Simulation summary

DFT-r2SCAN gives GaAuZr (Pnma) a lattice constant a of 6.767 Å, a lattice constant b of 4.048 Å and a lattice constant c of 7.896 Å. DFT-PBEsol predicts that zinc on the palladium site (next to 1 In, 6 Pd and 7 Ti) in InPd3Ti2 (P-3m1) (substituted fraction x = 1/18) has a substitution energy of 0.4 eV. optB88-vdW predicts that the (10-10) surface of Mg3Y3Ir2Au (P-62m) (6.4 Å film) has a density of states within about 0.2 eV of the Fermi level of 0.600 states/eV per atom. DFT-PBEsol predicts that Li6La2Ag7Au (Pm) has a volume of 19 Å³/atom. DFT-r2SCAN gives a Ca2Sr5(010) slab (C2/m) (8.7-Å-thick slab) a mean distance to the nearest neighbour of 4.096 Å, a distance between the film's outermost nuclei of 6.034 Å and a shortest distance between two atoms of 4.006 Å. DFT-HSE06 gives beryllium on the copper site in chalcopyrite GaCuS2 (I-42d) (substituted fraction x = 1/8) (remark: doubtful: it includes the strain energy of another functional's geometry) a substitution energy of 1.0 eV. HISS predicts that a SnGaCu2La(100) slab (P4/nmm) (6.6-Å-thick slab) (remark: doubtful: the cells may differ in a second way, such as a distortion that only some of them made, so their differences needn't come from the stated change) has a work function of 3.9 eV. DFT-PBEsol predicts that an Ag4SbSe4(110) slab (C2/m) (7.4-Å-thick slab) has a surface energy of 0.3 J/m2. BEEF-vdW predicts that a NbYO4(010) slab (P2/c) (5.4-Å-thick slab) (remark: doubtful: it includes the strain energy of another functional's geometry) has a surface energy of 1.2 J/m2. DFT-HSE06 predicts that Zn substituting for Al (next to 8 Al, 2 Nb, 1 Ta and 1 W) in TaNbWAl9 (Fmm2) (1 in 27) has a density of states within about 0.4 eV of the Fermi level of 0.199 states/eV per atom. DFT-r2SCAN predicts that a neutral B interstitial in Sr2Zn4GaSn3 (P-4m2) (30-atom cell, from the pure elements) (remark: doubtful: it includes the strain energy of another functional's geometry) has a formation energy of 2.7 eV. DFT-PBEsol gives neutral aluminum on the tungsten site in WMnAl2O8 (Cmmm) (supercell of 48 atoms) a net spin moment of the cell of 9.074 μB and a largest spin moment on one atom of 2.325 μB. DFT-r2SCAN predicts that a Ga2Mo2Ti(101) slab (P4/mbm) (9.1-Å-thick slab) has a mean distance to the nearest neighbour of 2.550 Å, a distance between the film's outermost nuclei of 7.978 Å and a shortest distance between two atoms of 2.478 Å. DFT-r2SCAN predicts that a RhLaSb2(101) slab (P4/nmm) (12.0-Å-thick slab) has a work function of 4.1 eV. MS-B86bl gives NiPt2Fe (I-4m2) a magnetic moment of 1.2 μB/atom. DFT-PBEsol predicts that Ag3Ni4Co (Cmmm) has a mean distance from Co to its 12 nearest neighbours of 2.592 Å.